Simulation summary

Q: What does hybrid DFT (HSE06) give for Sn on Hf's site next to Zr on Hf's site in monoclinic HfO2 in P21/c (charge -1, spin 1/2, about C1 symmetry) (remark: this charge is never the stable one)?
A: The summed spin population Σρ(Hf) is 0.07 electrons, the summed spin population Σρ(O) is 0.50 electrons, the summed spin population Σρ(Sn) is 0.41 electrons and the summed spin population Σρ(Zr) is 0.02 electrons.

Task: estimate the DFT (r2SCAN) result for a complex of zirconium incorporated on the yttrium sublattice and an interstitial hydrogen atom (Zr_Y–H_i) in cubic Y2O3 in Ia-3 (charge -1, C1 symmetry).
Answer: interatomic distance d_H–Y from the defect H, averaged over 4 adjacent Y atoms 2.308 Å and net spin magnetic moment 1 μ_B

Task: estimate the rev-vdW-DF2 result for an interstitial C atom beneath the ZrSi2(021) surface with Si termination (axes c < a < b, 1.6 C atoms/nm², most stable site 2.58 to 5.16 Å deep).
Answer: wavenumber ν̃ of the lowest of three localised carbon vibrations in a static lattice 503 cm^-1, middle of the three vibrational frequencies of C (host atoms fixed) 594 cm^-1 and highest of the three vibrational frequencies of C (host atoms fixed) 777 cm^-1

Task: estimate the DFT (r2SCAN) result for Ag-for-Si substitution at the (011) twin interface in MnP-type NiSi (substituting for Si 2.0 Å from the boundary plane, one solute atom per 0.66 nm²) (remark: not checked against measurements).
Answer: bulk-to-segregation-site energy difference for the solute, substitutional in bulk NiSi as reference (negative = exothermic segregation) 0.09 eV

Task: estimate the DD-PBE0 on HSE06 geometries result for N on O's site next to Si on Zr's site in monoclinic ZrO2 in P21/c (charge 0, spin 1/2, on the O site with 4 Zr at a mean 2.21 Å, about C1 symmetry, nucleus: Zr with 6 O at 2.03 to 2.26 Å and 1 N at 2.46 Å, 2.46 Å from the atom with the most spin) (remark: this charge is never the stable one).
Answer: ⁹¹Zr nuclear quadrupole coupling constant (NQCC) 38.8 MHz and integrated spin magnetization in the atom's Voronoi volume 0.003 electrons

Q: What does rev-vdW-DF2//r2SCAN+rVV10 give for the reaction Sn-O-H* + GaMe3 → Sn-O-GaMe2* + CH4 (next cycle's ligand exchange; following O-H* + SnCl4 → O-SnCl3* + HCl and then O-SnCl3* + H2O → O-SnCl2(OH)* + HCl and then O-SnCl2(OH)* + H2O → O-SnCl(OH)2* + HCl and then O-SnCl(OH)2* + H2O → O-Sn(OH)3* + HCl; the grafted Sn is bonded to one O and one OH of the surface) on (101)-oriented alpha-cristobalite SiO2 with a silanol number of 4.9 OH/nm2 (all single silanols) (1.63 nm² cell) (remark: r2SCAN+rVV10 missed its lab check on barriers; the starting surface has a lower form)?
A: The E(TS) − E(adsorbed reactants) is 0.64 eV, the E(TS) − E(separated reactants) is -0.17 eV, the reverse barrier from the adsorbed products is 1.60 eV and the effective barrier with desorption included (largest climb from any state to a later one along the reaction path) is 0.64 eV.

Task: estimate the DFT (r2SCAN) result for Sb migration by the vacancy mechanism in 3C-SiC in F-43m (path: the lowest for long-range travel, on Si's site, paired with a vacancy of Si, charge +1) (remark: not checked against measurements).
Answer: migration energy E_m at ΔV/V_0 = -1.5% (hydrostatic) 6.119 eV, migration energy E_m at ΔV/V_0 = +1.5% (hydrostatic) 5.634 eV, migration energy at -2% biaxial strain in the (001) plane for the most favorable orientation 5.795 eV, migration energy at +2% biaxial strain in the (001) plane for the most favorable orientation 5.200 eV, E_m under [110] uniaxial stress at -1% strain (most favourable orientation) 5.948 eV and E_m under [110] uniaxial stress at +1% strain (most favourable orientation) 5.788 eV

Task: estimate the DFT (PBEsol) result for migration of the molybdenum interstitial in zircon-type ZrSiO4 (path: the lowest for long-range travel along one line, charge +2) (remark: the supercell may bias an open shell's anisotropy; not checked against measurements).
Answer: slope of migration energy vs. tensile biaxial strain in the (001) plane -120 meV/%, lower limit over orientations of the slope of hopping barrier versus tensile strain, uniaxial loading along [100] -69 meV/% and highest change in migration barrier per unit tensile strain over all orientations, uniaxial stress along [100] -45 meV/%

Task: estimate the DFT (r2SCAN) result for a Zn atom (bonded to 4 O; 3.39 Å from the defect) at an O vacancy (charge 0; the missing O was bonded to 1 In and 3 Zn; nearest metals Zn at 1.5 Å, Zn at 1.7 Å, Zn at 1.8 Å, In at 2.8 Å and In at 2.9 Å) in a-In-Zn-O (cation ratio In:Zn = 1:2) (remark: such values missed their lab check; a learned potential made the glass).
Answer: ⁶⁷Zn quadrupolar coupling constant C_Q 16.4 MHz and EFG tensor asymmetry 0.56

Q: What does RPBE//rev-vdW-DF2 give for N2O(ads) → NO(ads) + N(ads) on Me-amd-precovered (3.1 nm⁻²) Ru(0001) (1.59 nm² cell, Me-amd: N,N'-dimethylacetamidinate) (remark: not checked against measurements; the layer rearranges into a higher form than its reference, and a lower one may exist)?
A: The Δ_rE for separately adsorbed species is -2.23 eV.

Task: estimate the r2SCAN on HSE06 geometries result for chromium incorporated on the aluminum sublattice (Cr_Al) in sapphire (Al2O3) (charge +1, spin 1, about C1 symmetry, nucleus: Al with 6 O at 1.83 to 2.01 Å, 2.83 Å from the atom with the most spin, mean of 2 alike) (remark: the isotropic part lacks core polarization).
Answer: isotropic component of the aluminum-27 hyperfine interaction 5.08 MHz and axial part b of the aluminum-27 hyperfine interaction (A∥ = A_iso + 2b) 0.98 MHz

Q: What does rev-vdW-DF2 give for HCHO adsorbed on Rh(111) already carrying 3.0 CH2CHCH2 adsorbates per square nanometre (1.01 nm² cell) (remark: this method missed its lab check on clean surfaces)?
A: The E_ads (negative if bound) is -1.12 eV and the change in adsorption energy relative to the clean surface (positive = weaker binding) is 0.01 eV.

Q: What does RPBE//rev-vdW-DF2 give for the reaction Sc(Me-amd)Cp2* → Sc(CH3NC(CH3)NCH2)Cp2* + H* on Al/Sc-terminated Al3Sc(111) precovered with 3.4 C2H5 per nm² (2.03 nm² cell, Me-amd: N,N'-dimethylacetamidinate) (remark: the reactant is unbound in this method, so this means little)?
A: The activation energy (E_a) relative to the adsorbed reactant state is 1.71 eV.

Task: estimate the DFT (PBEsol) result for the band of the symmetric Mo-N stretch of NH2 bonded to two Mo (2 modes per cell) at the reacting site after the step N2H4 → NH2* + NH2* (N2H4 dissociates at its N-N bond) on pristine Mo(110) slab (1.1 nm² cell) (remark: not checked against measurements; the product may have lower forms).
Answer: per-cell infrared absorption intensity for light polarized normal to the surface 1.1 km/mol

Task: estimate the HSE06 on r2SCAN geometries result for an O atom (bonded to 1 In and 2 Ga at 1.80 to 2.16 Å) in a-InGaZnO (In:Ga:Zn = 1:4:1) (defect-free, quenched sample 8) (remark: such values missed their lab check; a learned potential made the glass).
Answer: electric quadrupole coupling constant C_Q of the O-17 nucleus 5.68 MHz

Task: estimate the r2SCAN with HSE06 band edges result for interstitial Pd in ferroelectric LiTaO3 in R3c (in the growth that favours it most, with chemical potentials relative to the elements of 0 eV for Pd) (remark: a lower state may be missing; an unsure finite-size correction; the guest may have taken a host atom's site; not checked against measurements).
Answer: formation energy (charge +4, Fermi level at VBM) -7.82 eV

Q: What does r2SCAN-D4/SMD//B3LYP-D4 give for aqueous Ge-Si oxidation by CH3CO3H (SiGe cluster model: Ge(OH)3-SiH3) (3 further explicit waters, etchant at 1 mol/L, multistep oxidation) (remark: this method missed its lab check)?
A: The Gibbs energy of the first transition state relative to the separated reactants (Si-O forms, Ge-Si breaks and 3 H transfers, 25 °C) is 49.4 kJ/mol, the intermediate-state free energy ΔG measured from the separate reactants at 25 °C (bond ruptured, nothing bound in its place) is 11.8 kJ mol⁻¹ and the Gibbs energy of the second transition state relative to the separated reactants (Ge-O forms, O-O breaks and H transfer, 25 °C) is 5.3 kJ/mol.

Task: estimate the binary-encounter-Bethe (BEB) theory on G0W0 levels//ωB97X-D3(BJ) result for gaseous CoCl2(NCMe) (name: (acetonitrile)dichlorocobalt) (remark: not checked against measurements).
Answer: total ionisation cross section σ_ion for 10 eV electrons 0.0101 Å², total ionisation cross section σ_ion for 12 eV electrons 0.713 Å², total ionisation cross section σ_ion for 15 eV electrons 2.56 Å², total ionisation cross section σ_ion for 20 eV electrons 5.77 Å², total ionisation cross section σ_ion for 30 eV electrons 10.7 Å² and total ionisation cross section σ_ion for 50 eV electrons 15.0 Å²

Q: What does rev-vdW-DF2 give for SiF4(ads) → SiF3(ads) + F(ads) on the Pt(111) surface (remark: this method missed its lab check)?
A: The activation energy (E_a) relative to the adsorbed reactant state is 1.13 eV and the saddle-point energy with respect to the gaseous reactant is 0.91 eV.

Q: What does LAK on r2SCAN geometries give for an O atom (bonded to 2 Ga and 1 Zn; 2.85 Å from the defect) at interstitial H (charge -1; as a hydroxyl; nearest metals Zn at 2.4 Å, Ga at 2.4 Å, Zn at 2.5 Å, Zn at 2.6 Å and Ga at 2.6 Å) in a-InGaZnO (In:Ga:Zn = 1:3:6) (remark: such values missed their lab check; a learned potential made the glass; metals trap two of the electrons, and in HSE06 such forms are almost never as stable as charge +1; includes a lasting rearrangement of the glass; the sign means little, as η is near 1)?
A: The electric quadrupole coupling constant C_Q of the O-17 nucleus is -4.01 MHz.

Task: estimate the G0W0@ωB97X-D3(BJ)//ωB97X-D3(BJ) result for gaseous ReCl3 (name: rhenium trichloride) (remark: not checked against measurements).
Answer: binding energy of occupied level 7 counted down from the HOMO, degenerate levels counted once 12.2 eV, binding energy of occupied level 8 counted down from the HOMO, degenerate levels counted once 12.7 eV, binding energy of occupied level 9 counted down from the HOMO, degenerate levels counted once 13.1 eV, binding energy of occupied level 10 counted down from the HOMO, degenerate levels counted once 13.3 eV, binding energy of occupied level 11 counted down from the HOMO, degenerate levels counted once 13.8 eV and binding energy of occupied level 12 counted down from the HOMO, degenerate levels counted once 13.8 eV

Task: estimate the HSE06 on r2SCAN geometries result for an O atom (bonded to 3 Ga at 1.83 to 1.87 Å) in amorphous In-Ga oxide (In:Ga = 1:5) (defect-free, quenched sample 8) (remark: such values missed their lab check; a learned potential made the glass).
Answer: electric quadrupole coupling constant C_Q of the O-17 nucleus 5.74 MHz

Task: estimate the r2SCAN molecular dynamics result for one impact of a neutral 25 eV Ar atom on β-Si3N4(0001) with 6.0 NH2 and 6.0 NH per nm², after adding 5.3 HCl per nm² (incident along the normal, aimed at a point 0.1 Å from the highest Si atom, on a line that passes 1.22 Å from H 4.1 Å above the top and 0.33 Å from H 3.1 Å above the top, slab at 0 K, depths below the host's highest atom, negative above it) (remark: the total energy wasn't well conserved; one trajectory, not a mean).
Answer: E_kin of the slab at 312.3 fs 6.94 eV and E_kin of the slab at 352.5 fs 5.80 eV

Q: What does r2SCAN ΔSCF give for an O atom (neighbours Ga at 1.87 Å (which has 4 O), Ga at 2.05 Å (3 O), In at 2.23 Å (6 O), In at 2.23 Å (6 O); 3.35 Å from the defect) at an O vacancy holding one H (charge -1; as H on metal; the missing O was bonded to 2 Ga and 1 Zn; nearest metals Ga at 1.6 Å, Zn at 1.7 Å, Ga at 1.9 Å, Ga at 2.9 Å and Zn at 3.4 Å) in a-InGaZnO (In:Ga:Zn = 1:3:2) (remark: not checked against measurements; a learned potential made the glass; it may ionize in a larger cell; metals trap two of the electrons, and in HSE06 such forms are almost never as stable as charge +1; without the cell's charged background, about 0.2 eV higher per unit of positive charge)?
A: The O 1s core-level shift (CLS) from the mean O binding energy in the pristine film is -0.35 eV.

Q: What does LAK on r2SCAN geometries give for an O atom (bonded to 3 In; 3.93 Å from the defect) at interstitial H (charge -1; as a hydroxyl; nearest metals In at 2.6 Å, Zn at 2.8 Å, In at 2.8 Å, In at 2.9 Å and In at 3.0 Å) in a-InGaZnO (In:Ga:Zn = 3:1:1) (remark: such values missed their lab check; a learned potential made the glass; it may ionize in a larger cell; metals trap two of the electrons, and in HSE06 such forms are almost never as stable as charge +1; includes a lasting rearrangement of the glass)?
A: The electric quadrupole coupling constant C_Q of the O-17 nucleus is 4.71 MHz.

Task: estimate the HSE06-D3(BJ)//r2SCAN+rVV10 result for the etch step (*Si)2(*SiH)CH + H(g) → (*Si)(*SiH)CH2 + *Si• (H• breaking the C-Si back bond, from the C side; C in place of the reacting Si atom) on (100) silicon with a 2×1 dimer reconstruction and every dimer atom singly H-terminated (1.18 nm² cell) (remark: its k-points omit Γ, so the gap may be too wide).
Answer: computed E_gap (thin slab, incl. surface states, before reaction) 2.08 eV, E_HOMO − E_vac of the slab before reaction -5.45 eV, position of the slab's lowest empty level prior to reaction, with the vacuum level set to zero -3.37 eV, computed thin-slab band gap including surface states after the reaction step and removal of any gaseous product 1.27 eV, E_HOMO − E_vac of the slab (after the step, any gaseous product desorbed) -4.84 eV and lowest unoccupied orbital energy ε_LUMO of the slab relative to E_vac (post-step, any volatile product removed) -3.57 eV

Q: What does DFT (r2SCAN) give for K on Si's site in TaSi2 in P6222?
A: The K Bader charge is 0.45 e, the local magnetic moment on K is 0 μ_B, the Ω_rel is 15.7 Å3, the d_min(K-Si) is 2.75 Å and the d_min(K-Ta) is 2.78 Å.

Q: What does HSE06 on r2SCAN geometries give for a Ga atom (with a share of the trapped electrons; neighbours O at 1.87, 1.94, 1.95 and 2.03 Å; nearest metal Ga at 2.47 Å; 4.9 Å from the defect) at interstitial H (charge -1; as a hydroxyl; nearest metals Ga at 2.3 Å, Zn at 2.4 Å, Ga at 2.6 Å, Ga at 3.1 Å and Zn at 3.2 Å) in a-Ga-Zn-O (cation ratio Ga:Zn = 5:1) (remark: such values missed their lab check; a learned potential made the glass; metals trap two of the electrons; the sign means little, as η is near 1)?
A: The nuclear quadrupole coupling constant C_Q of ⁷¹Ga is 19.1 MHz and the EFG tensor asymmetry is 0.98.

Task: estimate the HSE06 on r2SCAN geometries result for an O atom (bonded to 2 In and 1 Ga; 3.13 Å from the defect) at an O vacancy holding one H (charge -1; as H on metal; the missing O was bonded to 2 In and 2 Ga; nearest metals Ga at 2.3 Å, In at 2.3 Å, Ga at 2.5 Å, In at 2.7 Å and Ga at 2.8 Å) in a-In-Ga-O (cation ratio In:Ga = 1:1) (remark: such values missed their lab check; a learned potential made the glass; it may ionize in a larger cell; metals trap two of the electrons, and in HSE06 such forms are almost never as stable as charge +1).
Answer: electric quadrupole coupling constant C_Q of the O-17 nucleus 6.43 MHz

Q: What does DFT (r2SCAN) give for HfO2:C in the monoclinic P21/c phase, C on 1.56% of the anion sublattice, compensating V_O on 1.56% of sites (stress-free, Hf32CO62 cell) (remark: not checked against measurements)?
A: The smallest pseudocubic lattice constant is 5.123 Å, the intermediate pseudocubic lattice parameter is 5.181 Å and the longest pseudocubic lattice parameter is 5.308 Å.

Q: What does PBE0-D4//rev-vdW-DF2 give for the solid-to-gas transition 2 VF5 → V2F10 (chain structure, space group Pnma, 8 formula units per primitive cell) (remark: the same calculation in rev-vdW-DF2 missed its lab check on differences between like compounds)?
A: The latent heat of sublimation at 298 K is 57.7 kJ mol⁻¹.

Task: estimate the hybrid DFT (HSE06) result for a complex of yttrium incorporated on the aluminum sublattice and a vacant nitrogen site (Y_Al–Va_N) in Al1 N1 (charge -2, spin 1/2, about Cs symmetry, nucleus: Al with 3 N at 1.93 to 1.98 Å, 2.8 Å from the atom with the most spin) (remark: the isotropic part lacks core polarization).
Answer: isotropic component of the aluminum-27 hyperfine interaction -59.9 MHz and axial part b of the aluminum-27 hyperfine interaction (A∥ = A_iso + 2b) -3.85 MHz